Computed values

When a neutral S monovacancy (VS) (site 3 of 8) in SnZrNb₂S₈ (P3m1, #156) (48-atom host supercell) is calculated with r²SCAN+D3(BJ), the density of states within about 0.4 eV of the Fermi level is 0.430 states/eV per atom. We ran r²SCAN on the (11-20) surface of Y2InP (R-3m) (5.8 Å film) and found that its mean distance to the nearest neighbour is 2.845 Å, its distance between the film's outermost nuclei is 4.164 Å and its shortest distance between two atoms is 2.724 Å. We ran GAM on Pt₂PdSi₄ (R3̄m, #166) and found that its density of states within about 0.2 eV of the Fermi level is 0.323 states/eV per atom. We ran GGA-PBEsol on WRhPt (Imm2, #44) and found that its formation energy is -0.33 eV/atom. When BaMg₂N₂O₈ (P3̄, #147) is calculated with HSE, the formation energy is -1.37 eV/atom. When a substitutional Sb impurity at the Sn site (SbSn) (site 1 of 6) in Sn₃Ge₂ (C2, #5) (on 1 of 18 sublattice sites) is calculated with vdW-DF3-opt1, the density of states within about 0.4 eV of the Fermi level is 0.163 states/eV per atom. We ran r²SCAN on a (100)-oriented Ba₄LaO₅ surface (I4, #79) (thickness t = 4.3 Å) and found that its work function is 1.95 eV. We ran r²SCAN+SOC on Hf2ZnIn (P4/mmm) (remark: doubtful) and found that its mean Fermi velocity is 3.024 10⁵ m/s. We ran HSEsol on a (100)-oriented TaFe₂Pt surface (I4̄m2, #119) (thickness t = 3.7 Å) and found that its magnetic moment is 1.17 μB/atom. When a (101)-oriented CaAu₄Ag₂ surface (I4/mmm, #139) (thickness t = 4.3 Å) is calculated with r²SCAN, the mean distance to the nearest neighbour is 2.846 Å, the distance between the film's outermost nuclei is 2.476 Å and the shortest distance between two atoms is 2.783 Å. When a neutral Zr monovacancy (VZr) in MgZrPdCu (F4̄3m, #216) (32-atom host supercell) is calculated with HSE, the density of states within about 0.4 eV of the Fermi level is 0.526 states/eV per atom. When a substitutional P impurity at the C site (PC) in TaMo₄CN₄ (P3m1, #156) (on 1 of 4 sublattice sites) is calculated with r²SCAN+rVV10, the density of states within about 0.4 eV of the Fermi level is 0.407 states/eV per atom. We ran HSE03 on La₂Pt₃Zn₂ (P2₁/m, #11) and found that its density of states within about 0.4 eV of the Fermi level is 0.450 states/eV per atom. We ran GGA-PBEsol on a substitutional Y impurity at the Ba site (YBa) in BaPtGa₂ (R3̄m, #166) (on 1 of 8 sublattice sites) and found that its density of states within about 0.4 eV of the Fermi level is 0.661 states/eV per atom. We ran GFN1-xTB (tight binding) on SnSi₇Ge₈ (P3m1, #156) and found that its elastic constant C33 is 147.0 GPa, its elastic constant C44 is 27.41 GPa, its Poisson's ratio (Hill average) is 0.297 and its Vickers hardness (empirical estimate) is 5.317 GPa. We ran HSE on a substitutional Ga impurity at the In site (GaIn) (4-fold site) in InBr₂ (Pnna, #52) (on 1 of 16 sublattice sites) (remark: doubtful: it includes the strain energy of another functional's geometry) and found that its substitution energy is -0.15 eV. When Pd₄CuSn (C2/m, #12) is calculated with LDA (remark: doubtful: it includes the strain energy of another functional's geometry), the formation energy is -0.30 eV/atom. We ran r²SCAN+D4 on a (010)-oriented MgCdSSe surface (Pmc2₁, #26) (thickness t = 21.5 Å) and found that its surface energy is 0.48 J/m2. We ran AM05 on a (112̄0)-oriented CaHfO₃ surface (R3̄, #148) (thickness t = 5.5 Å) (remark: doubtful: it includes the strain energy of another functional's geometry) and found that its surface energy is 1.21 J/m2. When neutral Sc on the Pd site (ScPd) (13-fold site) in ScPd₆Sn₂ (P6̄2m, #189) (27-atom host supercell) is calculated with GGA-PBEsol, the density of states within about 0.4 eV of the Fermi level is 0.329 states/eV per atom. When a substitutional Bi impurity at the Cu site (BiCu) (site 1 of 2) in BaCu₃O₄ (Cmmm, #65) (Bi doping level: 16.7%) is calculated with SOGGA, the density of states within about 0.4 eV of the Fermi level is 0.308 states/eV per atom, the spin polarisation near the Fermi level is -15.40 %, the net spin moment of the cell is 1.732 μB and the largest spin moment on one atom is 0.323 μB. We ran HSE on RaAgPoF (P4/nmm, #129) and found that its volume is 27.8 Å³/atom. When a substitutional Cd impurity at the Hf site (CdHf) in HfNi₂Si₂ (I4/mmm, #139) (on 1 of 5 sublattice sites) is calculated with GGA-PBEsol, the substitution energy is 3.59 eV. We ran HSE on a substitutional Al impurity at the Ni site (AlNi) in BaTiNiP₂ (I4̄m2, #119) (on 1 of 5 sublattice sites) (remark: doubtful: the moment doesn't fit the electron count, so bands are partly filled on this k-mesh) and found that its calculated gap between filled and empty levels is 0.000 eV, its net spin moment of the cell is 1.255 μB and its largest spin moment on one atom is 0.191 μB. We ran GGA-PBEsol on a substitutional Ca impurity at the Ba site (CaBa) (14-fold site) in Ba₅Ag₃ (P6₃/mcm, #193) (on 1 of 20 sublattice sites) and found that its density of states within about 0.4 eV of the Fermi level is 0.963 states/eV per atom. When the (11-20) surface of Ca2Mg2Cu (R-3m) (10.4 Å film) is calculated with HSE (remark: doubtful: it includes the strain energy of another functional's geometry), the surface energy is 0.67 J/m2. We ran PET-OMat-S (machine-learned potential) on a neutral Zr monovacancy (VZr) in HfZrN₂ (Pmmn, #59) (32-atom cell, chemical potentials of the pure elements) and found that its formation energy is 3.65 eV. We ran HSE on a (010)-oriented BaCuSn surface (C2/m, #12) (thickness t = 4.4 Å) and found that its calculated band gap is 0.00 eV. We ran r²SCAN+SOC on Lu substituting for La in La2NiCuGe2 (P-6m2) (1 in 8) and found that its density of states within about 0.4 eV of the Fermi level is 0.625 states/eV per atom. We ran GGA-PBEsol on a neutral Hf monovacancy (VHf) (site 1 of 4) in Hf₄Zr₃C₂N₅ (P1, #1) (42-atom host supercell) and found that its density of states within about 0.4 eV of the Fermi level is 0.229 states/eV per atom. When the (110) surface of Ta3W2Mo (P4/mmm) (6.8 Å film) is calculated with vdW-DF-cx, the calculated band gap is 0.00 eV. We ran rev-vdW-DF2 on CaYSe₂ (P4/mmm, #123) and found that its density of states within about 0.4 eV of the Fermi level is 0.313 states/eV per atom.